Computed values

| Compound | Case | Theory | Remark | Spacing between cation layers 1 and 2 (counted from the surface, mean of both faces) [Å] | Spacing between cation layers 2 and 3 (counted from the surface, mean of both faces) [Å] | Spacing between cation layers 3 and 4 (counted from the surface, mean of both faces) [Å] |
|---|---|---|---|---|---|---|
| free-standing (001) slab of antipolar orthorhombic (Pbca) Hf$_{0.5}$Zr$_{0.5}$O$_2$ with 6 cation layers | top and bottom each with 2 NH instead of O per 53 Å² cell, alternating atomic layers of Hf and Zr, (hkl) in the 10.0 × 5.2 × 5.1 Å setting | r2SCAN+rVV10 | not checked against measurements | 2.475 | 2.539 | 2.535 |